VSi2 (P3112), neutral V-on-Si antisite, 27-atom cell, Si-rich / r2SCAN meta-GGA / defect formation energy: 2.37 eV
GeBi2Sb2Te7 (P3m1), neutral tellurium vacancy (site 7 of 7), 48-site supercell, all Δμ = 0 relative to the elemental phases / rVV10 / defect formation energy: 1.46 eV
ordered Ge0.5Si2.5N4 (Pm), neutral nitrogen vacancy (site 3 of 8), 28-site supercell, all Δμ = 0 relative to the elemental phases / DFT-LDA (remark: doubtful: it includes the strain energy of another functional's geometry) / defect formation energy: 5.24 eV
In2Ga3AlAs6 (Pm), neutral indium vacancy (site 1 of 2), 24-site supercell, all Δμ = 0 relative to the elemental phases / SCAN (remark: doubtful: it includes the strain energy of another functional's geometry) / defect formation energy: 3.42 eV
lanthanum silver oxysulfide (LaAgOS) (P4/nmm), neutral silver antisite on the sulfur site, 32-site supercell, all Δμ = 0 relative to the elemental phases / GGA-PBEsol / defect formation energy: 3.27 eV
Ta5NbN3 (Cm), neutral native tantalum interstitial, 27-site supercell, all Δμ = 0 relative to the elemental phases / DFT-LDA (remark: doubtful: it includes the strain energy of another functional's geometry) / defect formation energy: 8.01 eV
Sc3In3AlN7 (Cm), neutral N vacancy (next to 2 Al, 3 In and 1 Sc), 28-atom cell, from the pure elements / DFT-LDA (remark: doubtful: it includes the strain energy of another functional's geometry) / defect formation energy: 2.81 eV
Ga2AlPAs2 (Pm), neutral arsenic antisite on the phosphorus site (next to 3 Al and 1 Ga), 24-site supercell, all Δμ = 0 relative to the elemental phases / GGA-PBEsol / defect formation energy: 0.27 eV
PdAu (R-3m), neutral palladium vacancy, biaxially strained by +1% in the (0001) plane ({111} in cubic notation), cell of 32 atoms, gold-rich conditions / SevenNet-l3i5 (machine-learned potential) / defect formation energy: 0.98 eV
BaLaAl2Si2 (P6/mmm), neutral barium antisite on the lanthanum site, 36-site supercell, all Δμ = 0 relative to the elemental phases / GGA-PBEsol / defect formation energy: 1.22 eV
WSSe (P3m1), neutral tungsten vacancy (site 1 of 4), 36-site supercell, all Δμ = 0 relative to the elemental phases / DFT-LDA (remark: doubtful: it includes the strain energy of another functional's geometry) / defect formation energy: 5.41 eV
Zr3TiO8 (I-42m), neutral Zr interstitial, 24-atom cell, from the pure elements / SCAN (remark: doubtful: it includes the strain energy of another functional's geometry) / defect formation energy: 2.54 eV
PbCdPF (P4/nmm), neutral cadmium antisite on the lead site, 32-site supercell, all Δμ = 0 relative to the elemental phases / GGA-PBE (remark: doubtful: it includes the strain energy of another functional's geometry) / defect formation energy: 0.70 eV
Hf2WTiC4 (C2/m), neutral titanium antisite on the hafnium site, 32-site supercell, all Δμ = 0 relative to the elemental phases / GGA-PBE / defect formation energy: 0.18 eV
tetrarooseveltite (bismuth(III) arsenate), neutral bismuth vacancy, 24-site supercell, all Δμ = 0 relative to the elemental phases / GGA-PBEsol (remark: doubtful) / defect formation energy: 8.22 eV
LaScTa2O8 (Cm), neutral oxygen vacancy (site 1 of 8), 24-site supercell, all Δμ = 0 relative to the elemental phases / MACE-MPA-0 (machine-learned potential) / defect formation energy: 6.02 eV
selenium (Se) (P3121), neutral selenium vacancy, -0.8% biaxial (0001) strain, 27-atom supercell, elemental reference states / SevenNet-l3i5+D3(BJ) (machine-learned potential) / defect formation energy: 0.85 eV
ordered In0.25Al0.75N (Cm), neutral nitrogen vacancy (site 3 of 4), 32-site supercell, all Δμ = 0 relative to the elemental phases / GGA-PBEsol / defect formation energy: 2.92 eV
NaSnSb (P63mc), neutral interstitial copper, 24-site supercell, all Δμ = 0 relative to the elemental phases / TPSS (remark: doubtful: it includes the strain energy of another functional's geometry) / defect formation energy: 1.00 eV
Si5P6O25 (R-3), neutral silicon vacancy (site 3 of 3), 36-site supercell, all Δμ = 0 relative to the elemental phases / GGA-PBE / defect formation energy: 14.58 eV
Si4CGe3 (R3m), neutral Ge vacancy (site 2 of 3), 32-atom cell, from the pure elements / r2SCAN meta-GGA / defect formation energy: 3.12 eV
ordered CsCl0.5Br0.5 (P4/mmm), neutral chlorine antisite on the bromine site, 32-site supercell, all Δμ = 0 relative to the elemental phases / GGA-PBEsol / defect formation energy: -0.22 eV
LiAu2 (P-3m1), neutral native lithium interstitial, biaxially strained by +1.2% in the (0001) plane ({111} in cubic notation), cell of 27 atoms, lithium-rich conditions / r2SCAN+SOC (remark: doubtful: it includes the strain energy of another functional's geometry) / defect formation energy: 1.09 eV
ordered HfS0.5SeTe0.5 (P3m1), neutral native hafnium interstitial, +1.2% biaxial strain in the (0001) plane of the ordered structure, 24-atom supercell, referenced to the pure elements / DFT-LDA (remark: doubtful: it includes the strain energy of another functional's geometry) / defect formation energy: -1.56 eV